Computed values

## a Ge dangling bond (backed by two Si and one Ge) near the interface of SiO2 on relaxed Si0.5Ge0.5(001), 0.9 Å into the Si0.5Ge0.5 from interface 1, total charge 0, reaction: Ge• + H2S → Ge-SH + H
DFT-r2SCAN results
remark: one path at one site in one model; the released atom ends up bonded, not free; the top is that of the reactants' approach, before the bond breaks; r2SCAN's zero-point terms may not suit the hybrids; only H's modes are counted, with one too many at the saddle; not checked against measurements
forward-barrier shift from zero-point motion with hydrogen: 0.004 eV
ZPE correction to the forward barrier (D): 0.003 eV
zero-point energy correction to the reverse barrier for hydrogen: 0.066 eV
ΔZPE‡_rev (D): 0.046 eV
ΔE_ZPE (reaction, H): -0.062 eV
zero-point energy correction to the reaction energy, with deuterium: -0.044 eV